Computed values

Compound & Space group & System & Method & Remark & Formation enthalpy [eV] \\
\hline
Ba2ZrSnO6 & I4/m & neutral Cu interstitial, 30-atom cell, from the pure elements & RPBE & doubtful: it includes the strain energy of another functional's geometry & 5.41 \\
Cd$_{3}$Mg$_{2}$O$_{5}$ & C2/m & neutral vacant O site (next to 2 Cd and 4 Mg), 30-atom simulation cell, with respect to the elemental phases & DFT-LDA & doubtful: it includes the strain energy of another functional's geometry & 4.50 \\
MoWTe$_{4}$ & P$\bar{6}$m2 & neutral Te self-interstitial, referenced to the elemental phases, 24 atoms per supercell, biaxial ε$_{∥}$ = -1.5% in (0001) & optB88-vdW & doubtful: it includes the strain energy of another functional's geometry & 5.42 \\
Al$_{5}$GaP$_{6}$ & Cm & neutral vacant P site (site 5 of 6), 36-atom simulation cell, with respect to the elemental phases & DFT-LDA & doubtful: it includes the strain energy of another functional's geometry & 4.19 \\
In2Bi & P63/mmc & neutral Bi vacancy, 36-atom cell, In-rich & DFT (PBEsol) & - & 0.85 \\
wolfram & Im$\bar{3}$m & neutral H interstitial, 32-atom simulation cell, with respect to the elemental phases & PET-OMAD-S (machine-learned potential) & - & 0.79 \\
Al$_{2}$LiNaSe$_{4}$ & C222$_{1}$ & neutral vacant Na site, 32-atom simulation cell, with respect to the elemental phases & r²SCAN+D3(BJ) & - & 3.53 \\
GeBi$_{3}$SbTe$_{7}$ & P3m1 & neutral Te on the Bi site (site 1 of 3), 36-atom simulation cell, with respect to the elemental phases & DFT-LDA & doubtful: it includes the strain energy of another functional's geometry & 1.19 \\
wurtzite GaN & P63mc & neutral Ga vacancy, 36-atom cell, N-rich & DFT (PBE) & - & 6.02 \\
Al$_{3}$GaN$_{4}$ & P$\bar{4}$2m & neutral N self-interstitial, referenced to the elemental phases, 32 atoms per supercell, biaxial ε$_{∥}$ = -3% in (001) & DFT (PBEsol) & - & 5.17 \\
Be3CdS2Te2 & R3m & neutral Cd-on-Te antisite (site 1 of 2), 32-atom cell, from the pure elements & DFT (PBE) & - & 3.92 \\
Co3NiSi8 & Pm-3m & neutral Si vacancy, 24-atom cell, from the pure elements & DFT-LDA & doubtful: it includes the strain energy of another functional's geometry & 2.92 \\